* magnesia, selenium substituting for oxygen (Se_O), neutral: HSE06 (partly with r²SCAN force constants) + T-matrix and Boltzmann transport (remark: the same calculation in r2SCAN missed its lab check) κL at 300 K with 1 × 10¹⁷ defects/cm³ 54.8 W/(m K), kL (300 K, defect conc. 1e18 cm⁻³) 54.5 W/(m K), phonon contribution to the thermal conductivity at 300 K with 1 × 10¹⁹ defects per cm³ 51.4 W/(m K), lattice thermal conductivity (LTC) with 1 × 10^20 defects/cm^3 at T = 300 K 38.0 W/(m K), phonon thermal conductivity at 300 K and a defect density of 1 × 10²¹ cm⁻³ 18.1 W/(m K)
* H atom adsorbed on the Rh(211) surface: optB88-vdW//rev-vdW-DF2 (remark: the same calculation in rev-vdW-DF2 missed its lab check) formation energy with H2(g) as the reference state -0.52 eV
* polar orthorhombic (Pca21) ZrO2 with Gd on 6.25% of the cation sites and compensating vacancies on 1.56% of the O sites, clamped to the polar phase's (111) plane at +1% biaxial strain, in its own lowest orientation, one quasi-random Zr30Gd2O63 cell: r2SCAN (remark: not checked against measurements) ΔE relative to the polar Pca2_1 film 0.0 meV per formula unit
* elementary step CH2N* + * → CH2* + N* on Mo5Si3(110) with Si termination: optB88-vdW//rev-vdW-DF2 (remark: the same calculation in rev-vdW-DF2 missed its lab check) Ea from the adsorbed reactant 1.44 eV
* wurtzite GaN [P63mc], Sn on Ga's site next to a vacancy of Ga, net spin 3 μB at charge +1 and 2 μB at charge 0: HSE06 (remark: the spin is unsure; from an extrapolated curve; such barriers missed their lab check, and real ones can be far lower) classical electron trapping barrier from configuration-coordinate potential energy curves, defect charge +1 before capture 2.03 eV, classical activation energy for hole capture at charge 0, from the CC diagram 0.04 eV
* H-terminated GaP(001)-(2×2), reaction Al(CH3)3(g) + H* → Al(CH3)2* + CH4(g) (exchange with a surface group; the molecule's C atom bonds to the surface group's H atom, and the rest of the molecule stays on the surface) at a surface P atom, one H on each dimer, 1.18 nm² cell: rev-vdW-DF2//r²SCAN+rVV10 (remark: not checked against measurements) activation energy with respect to the adsorbed reactant 0.80 eV, energy of the transition state above the separated reactants -0.12 eV, ΔE‡_rev (adsorbed products) 0.93 eV
* α-quartz silicon dioxide [P3221], germanium-vacancy pair (Ge_Si–V_O), charge -1, spin 1/2, about C1 symmetry, nucleus: Ge with 3 O at 1.84 to 1.87 Å and 1 Si at 2.62 Å, part of the defect and with the most spin: HSE06 (remark: a lower, rearranged state exists) ⁷³Ge quadrupolar coupling constant 54.6 MHz, η 0.67, net spin within the atom's Voronoi cell 0.343 electrons, net s-electron spin within the atom's projector augmented-wave sphere 0.137 electrons, integrated p spin density inside the atomic PAW sphere 0.075 electrons, d-projected spin magnetization within the atom's PAW sphere 0.013 electrons
* loss of one O atom from adsorbed MoO2Br2 to the Mo(321) surface, leaving MoOBr2* and O*: harmonic transition-state theory on r²SCAN+rVV10//rev-vdW-DF2 (remark: the same calculation in rev-vdW-DF2 missed its lab check on barriers; it probably has a faster way to split; further bonds break past the saddle) log10 of the forward rate constant in s⁻¹ at 200 °C 11.0, log10 of the forward rate constant in s⁻¹ at 300 °C 11.3, log10 of the forward rate constant in s⁻¹ at 400 °C 11.6, log10 of the reactive sticking coefficient at 300 °C 0.0
* Si(111), with one H on each top Si atom, etch step (*Si)SiCl3 + H(g) → *Si• + SiHCl3(g) (H• breaking the last Si-Si back bond), 1.15 nm² cell: r²SCAN+rVV10 (remark: not checked against measurements) energy change of reaction, separated reactants to products after desorption -0.90 eV, energy of reaction from the isolated reactants to the adsorbed products, without desorption -1.20 eV, energy of the desorbed gaseous product relative to its adsorbed state 0.29 eV
* nickel monoaluminide [Pm-3m], vacancy-mediated cobalt diffusion, on Ni's site, paired with a vacancy of Ni: optB86b-vdW on r²SCAN geometries μ(Co) at the transition state 0.35 μB
* gas-phase dissociative ionization e⁻ + PCl2(OiPr) → PCl(OiPr) + Cl⁺ + 2 e⁻: PBE0-D3(BJ)//ωB97X-D3(BJ) (remark: not checked against measurements) thermochemical onset at 0 K 16.51 eV
* the fcc Ir(111) / 6 atomic planes of Ta-terminated anti-CdI2-type Ta2N(0001) / fcc Ir(111) junction, listed from the bottom up, matched at 9:7:9 surface cells, strained by up to 0.2%, each crystal's close-packed rows turned from the last one's by 19° then 19°, the two leads aligned: RPBE (remark: the same calculation in r2SCAN missed its lab check; an idealized interface) adhesion energy between the Ta2N and the upper Ir 5.11 J m-2
* an O vacancy near the interface of amorphous HfO2 on amorphous InGaZn4O7, 0.6 Å into the amorphous InGaZn4O7 from interface 1, total charge +2, reaction: H in the O vacancy + H on a nearby anion → the vacancy + H2: r2SCAN (remark: one path at one site in one model; may include a change elsewhere in the stack; not checked against measurements) barrier for the forward reaction 0.77 eV
* Ga3LaPd2 [P6/mmm], r2SCAN structure: HSE06 + Boltzmann transport with a constant mean free path (remark: the same calculation in r2SCAN missed its lab check) ordinary RH (B ∥ a, B → 0, 295 K) 1.53 ×10⁻¹⁰ m³/C, low-field ordinary Hall coefficient RH at 295 K for B ∥ c 1.10 ×10⁻¹⁰ m³/C, low-field ordinary Hall constant at 295 K, averaged over field directions (positive if hole-like) 1.39 ×10⁻¹⁰ m³/C
* alpha-aluminium oxide [R-3c], phosphorus substituting for oxygen (P_O), net spin 0 μB at charge +5 and 1 μB at charge +4: DD-r²SCAN (remark: it has rearranged away from the named sites; an unsure charge correction) configuration-coordinate difference ΔQ between the q = +5 and q = +4 equilibrium geometries 1.52 amu^½ Å, maximum ionic displacement between the +5 and +4 charge states 0.15 Å
* the gas-phase reaction (CH3)3CNH2 → CH3C(CH2)CH3 + NH3: r²SCAN+rVV10//PBE0-D3(BJ) (remark: the same calculation in ωB97M-V missed its lab check on main-group barriers) ΔH‡(298 K), single step 276.5 kJ mol⁻¹
* otherwise H-terminated Ge(110), band of the antisymmetric P-H stretch of PH2 bonded to Ge (one mode per cell) at the reacting site after the step PH3(g) → PH2* + H* (at two bonded surface atoms (bare Ge and bare Ge)), 1.4 nm² cell: r²SCAN+rVV10 (remark: not checked against measurements; this method's intensities are noisy on Si and Ge, and weak ones by twofold or more; the product may have lower forms) infrared intensity per cell for polarization perpendicular to the surface 0.0 km/mol
* the gas-phase dissociative electron attachment e⁻ + Ti(NH2)2(NMe2) → Ti(NH2)2⁻ + NMe2: r²SCAN-D4//ωB97X-D3(BJ) (remark: not checked against measurements) thermochemical onset at 0 K 3.24 eV
* gaseous SnMeF, name: fluoro(methyl)tin: binary-encounter-Bethe (BEB) theory on Hartree-Fock orbitals with an ωB97M-V threshold (remark: not checked against measurements) k_ion (Maxwellian electrons, kBT = 2 eV) 3.3e-16 m³/s, k_ion (Maxwellian electrons, kBT = 3 eV) 2.1e-15 m³/s, k_ion (Maxwellian electrons, kBT = 5 eV) 1.2e-14 m³/s, k_ion (Maxwellian electrons, kBT = 10 eV) 5.7e-14 m³/s
* aluminium nitride, carbon-hydrogen pair (C_N–H_i), charge +1, spin 1/2, about Cs symmetry, nucleus: N with 4 Al at 1.84 to 1.92 Å, 3.18 Å from the atom with the most spin: r²SCAN on HSE06 geometries (remark: in a test radical the isotropic part was over 25% off the all-electron value) isotropic hyperfine parameter A_iso of ¹⁴N 3.96 MHz, ¹⁴N anisotropic hyperfine constant b (A∥ = a + 2b) 2.87 MHz
* the Nb adatom on Al-terminated D022 Al3Nb(110), ideal cut, lowest-energy termination: r2SCAN (remark: not checked against measurements; its lowest form is Nb on Al's site plus Al adatom; may include the magnetism of the slab's underside; uses lower magnetic states in which it wasn't relaxed) attempt frequency ν0 (Vineyard) across [-110] 5.8 THz, unstable-mode frequency at the saddle point, across [-110] (magnitude) 3.5 THz
* amorphous In-Ga-Zn oxide (In:Ga:Zn = 1:2:1), Zn atom (bonded to 4 O; 3.33 Å from the defect) at an O vacancy (charge +2; the missing O was bonded to 3 Ga; nearest metals Ga at 2.5 Å, Ga at 2.7 Å, Ga at 3.3 Å, Zn at 3.3 Å and Zn at 3.4 Å): r2SCAN (remark: not checked against measurements; a learned potential made the glass; includes a lasting rearrangement of the glass; without the cell's charged background, about 0.2 eV higher per unit of positive charge; with the core hole its sign may differ) initial-state Zn 1s core-level shift (CLS) from the mean Zn binding energy in the defect-free film 0.01 eV, initial-state zinc 1s core-electron binding energy minus that of the same atom without the defect -0.07 eV
* gas-phase dissociation RuMeF3 → RuMeF2 + F: CCSD(T)//ωB97X-D3(BJ) (remark: not checked against measurements; a ground state's spin is unsure) D_0 3.21 eV
* electron-attachment-induced fragmentation of vapor-phase SeF6 into SeF5⁻ and neutral F: r²SCAN-D4//ωB97X-D3(BJ) (remark: not checked against measurements) thermochemical onset at 0 K -1.44 eV
* SiH2(NHtBu)2 adsorbed on Ru(0001), with a quarter layer of O in hcp hollows (2×2), coverage 0.57 per nm², intact: vdW-DF2 (remark: at best metastable, as a reacted form is lower in r2SCAN+rVV10) shortest H-Ru bond length between adsorbate and surface 1.86 Å
* single H substituting for one O in amorphous In–Zn oxide of composition In:Zn = 2:1, charge +1, with H bonded to In at 1.81 Å, In at 2.15 Å, and 2.58 Å from the nearest O: r2SCAN (remark: a learned potential made the glass; this method's wavenumbers just missed their lab check) highest hydrogen mode frequency, harmonic 1501 1/cm, Bader charge of H -0.44 e
* wurtzite-structure AlN with an overall cation-site Sc fraction of 50% and the dopants placed only in every other basal plane, stress-free, Al24Sc24N48 cell: r2SCAN longitudinal acoustic velocity along c (open circuit) 8.41 km s⁻¹
* fcc Ir(111) roughened by a two-layer-high mound of about one monolayer of its own atoms, 102 Å² surface cell: LAK + Boltzmann transport (remark: the same calculation in r2SCAN missed its lab check) 1 - p (0 for a specular surface) 0.912, slope of film resistivity versus inverse thickness per surface, thick-film limit 5.40 μΩ cm nm
* suspended 8-cation-layer-thick TiO2 membrane cut parallel to the (112) plane of anatase (I41/amd), bare: r²SCAN+rVV10 (remark: not checked against measurements; the k-mesh can miss a band edge) IP (average of both sides) 8.16 eV, EA (average of both surfaces) 5.53 eV, calculated bandgap (counting any surface states) 2.63 eV
* aqueous cleavage of the Si-Si bond of Si(SiH3)(CH3)(OH)-SiH3 (a cluster model of silicon with carbon) by HF, 3 further explicit waters, etchant at 1 mol/L, associative path: PBE0-D3(BJ)/SMD//B3LYP-D4 (remark: this method missed its lab check) overall free-energy barrier ΔG‡ (25 °C, largest climb from the reactants or any earlier minimum) 89.5 kJ mol⁻¹, lg(k/s⁻¹) per bond from Eyring theory at 25 °C and c(etchant) = 1 mol/L -2.9
* cubic boron monoarsenide [F-43m], tin substituting for boron (Sn_B), charge +1, atom: As with 3 B at 2.05 Å and 1 Sn at 2.43 Å, 2.4 Å from the defect: r²SCAN ΔSCF (remark: such values missed their lab check) As 3d BE shift vs. pristine crystal 0.45 eV, initial-state As 3d binding-energy shift with respect to the pristine crystal 0.54 eV, ΔEB(As 3d) due to final-state effects (vs. the pristine host) -0.09 eV
* gaseous Mo(O2CH), name: (formato)molybdenum: ωB97M-V//ωB97X-D3(BJ) positive-ion energy change on relaxing from the neutral's geometry -0.79 eV